TaWMo₃N₅ in P3m1, neutral N vacancy (site 3 of 5), supercell size: 40 atoms by optB86b-vdW → D(E) averaged from about 0.4 eV below to about 0.4 eV above EF 0.484 states/eV per atom
Ni₆InSb in P4/mmm by HSE06 (remark: doubtful: the average over energy may be far from the value at the Fermi level itself, and can even change the other way) → D(E) averaged from about 0.4 eV below to about 0.4 eV above EF 0.535 states/eV per atom
6H-BaFeO₃, Ag substituting for Fe (site 1 of 2), sublattice concentration 1/6 by MS1 → D(E) averaged from about 0.4 eV below to about 0.4 eV above EF 0.112 states/eV per atom, degree of spin polarisation around EF -41.63 %, total spin moment ms of the cell 16.98 μ_B, maximum spin magnetic moment on a single atom 3.910 μ_B
Ag₈CuIn₃ in P3m1 by r2SCAN → D(E) averaged from about 0.4 eV below to about 0.4 eV above EF 0.277 states/eV per atom
SrPt₃Ga₂ in P6/mmm, neutral Sr vacancy, supercell size: 36 atoms by r2SCAN+SOC → D(E) averaged from about 0.4 eV below to about 0.4 eV above EF 0.306 states/eV per atom
VRh₅ in Amm2 by r2SCAN → D(E) averaged from about 0.4 eV below to about 0.4 eV above EF 1.099 states/eV per atom
Ta₄Nb₄CN₃ in P3m1, neutral N vacancy (site 2 of 3), supercell size: 48 atoms by HISS → D(E) averaged from about 0.4 eV below to about 0.4 eV above EF 0.377 states/eV per atom
NbW3S5Te3 in P3m1, N substituting for S (site 3 of 5), 1 in 15 by r2SCAN+D3(BJ) (remark: doubtful) → D(E) averaged from about 0.4 eV below to about 0.4 eV above EF 0.355 states/eV per atom
TiNb₂Al₉ in Fmmm by PBEsol → D(E) averaged from about 0.4 eV below to about 0.4 eV above EF 0.289 states/eV per atom
AgCuSn in F-43m, Pb substituting for Ag, sublattice concentration 1/8 by r2SCAN → D(E) averaged from about 0.4 eV below to about 0.4 eV above EF 0.349 states/eV per atom
Pd2AuSe3 in P-3m1, neutral Pd interstitial, 36-atom cell by r2SCAN+SOC → D(E) averaged from about 0.4 eV below to about 0.4 eV above EF 0.340 states/eV per atom
ZnBa2CuO4 in P4/mmm by PBEsol → D(E) averaged from about 0.4 eV below to about 0.4 eV above EF 0.099 states/eV per atom